Calculated properties

ZnTe (space group F-43m), Ge on Zn's site, neutral, 1e20 defects/cm³ by PBEsol (partly with r2SCAN force constants) + T-matrix and Boltzmann transport (remark: the same calculation in r2SCAN missed its lab check; from a small supercell, whose images affect the defect strongly) → average phonon-defect scattering rate at 0.5 THz due to force-constant changes only 1.9 ns⁻¹, average phonon-defect scattering rate at 1 THz due to force-constant changes only 160 ns⁻¹, average phonon-defect scattering rate at 1.5 THz due to force-constant changes only 52 ns⁻¹, average phonon-defect scattering rate at 2 THz due to force-constant changes only 38 ns⁻¹
zinc blende AlP (space group #216), zinc at an interstitial site, [defect] = 1×10²⁰ cm⁻³, q = +2, ignoring scattering from mobile carriers by r2SCAN + T-matrix and Boltzmann transport (remark: this method missed its lab check on dopants that give free carriers; the defect's scattering is probably a little low) → average phonon-defect scattering rate at 1 THz due to force-constant changes only 0.013 ns⁻¹, average phonon-defect scattering rate at 1.5 THz due to force-constant changes only 0.093 ns⁻¹, average phonon-defect scattering rate at 2 THz due to force-constant changes only 0.46 ns⁻¹, average phonon-defect scattering rate at 3 THz due to force-constant changes only 8.9 ns⁻¹, average phonon-defect scattering rate at 4 THz due to force-constant changes only 52 ns⁻¹, average phonon-defect scattering rate at 6 THz due to force-constant changes only 79 ns⁻¹
rutile SnO2 (space group P42/mnm), Cu on Sn's site, charge -1, 2 unpaired electrons, no free-carrier scattering, 1e20 defects/cm³ by r2SCAN + T-matrix and Boltzmann transport (remark: this method missed its lab check on dopants that give free carriers; the defect's scattering is probably a little low; leaves out scattering by the defect's spin or reorientation) → average phonon-defect scattering rate at 1.5 THz due to force-constant changes only 0.34 ns⁻¹, average phonon-defect scattering rate at 2 THz due to force-constant changes only 1.1 ns⁻¹, average phonon-defect scattering rate at 3 THz due to force-constant changes only 14 ns⁻¹, average phonon-defect scattering rate at 4 THz due to force-constant changes only 46 ns⁻¹, average phonon-defect scattering rate at 6 THz due to force-constant changes only 44 ns⁻¹, average phonon-defect scattering rate at 8 THz due to force-constant changes only 66 ns⁻¹
monoclinic HfO2 (space group #14), substitutional gold on the hafnium site, charge state -3, off-site Au (interstitial–vacancy-like), free-carrier scattering neglected, defect concentration 1×10²⁰ cm⁻³ by HSE06 (partly with r2SCAN force constants) + T-matrix and Boltzmann transport (remark: the same calculation in r2SCAN missed its lab check on dopants that give free carriers; the defect's scattering is probably a little low; the host's anharmonic force constants fit less well than usual) → average phonon-defect scattering rate at 1.5 THz due to force-constant changes only 50 ns⁻¹, average phonon-defect scattering rate at 2 THz due to force-constant changes only 170 ns⁻¹, average phonon-defect scattering rate at 3 THz due to force-constant changes only 120 ns⁻¹, average phonon-defect scattering rate at 4 THz due to force-constant changes only 110 ns⁻¹, average phonon-defect scattering rate at 6 THz due to force-constant changes only 140 ns⁻¹, average phonon-defect scattering rate at 8 THz due to force-constant changes only 160 ns⁻¹
bixbyite In2O3 (space group #206), nickel at an interstitial site, [defect] = 1×10²⁰ cm⁻³, q = +4, ignoring scattering from mobile carriers by PBEsol (partly with r2SCAN force constants) + T-matrix and Boltzmann transport (remark: the same calculation in r2SCAN missed its lab check on dopants that give free carriers; the defect's scattering is probably a little low) → average phonon-defect scattering rate at 0.5 THz due to force-constant changes only 0.68 ns⁻¹, average phonon-defect scattering rate at 1 THz due to force-constant changes only 11 ns⁻¹, average phonon-defect scattering rate at 1.5 THz due to force-constant changes only 58 ns⁻¹, average phonon-defect scattering rate at 2 THz due to force-constant changes only 240 ns⁻¹, average phonon-defect scattering rate at 3 THz due to force-constant changes only 170 ns⁻¹, average phonon-defect scattering rate at 4 THz due to force-constant changes only 180 ns⁻¹